{"compound": "Sn₂Te₅", "space_group": "C2/m", "method": "r²SCAN+rVV10", "compression modulus [GPa]": 20}